Within r2SCAN+rVV10 on rev-vdW-DF2 geometries, an ordered monolayer of the thiol C11H25NS (R-SH → RS* + H*, R = 11-aminoundecyl, H* on a surface anion) on clean monoclinic HfO2(-111) (remark: this kind of calculation missed its lab check; at one density or more, protons moved, so the layer isn't quite the equation's product) is found to have a more stable of the coverages 2.29 and 4.58 by energy per molecule of 2.29 molecules/nm².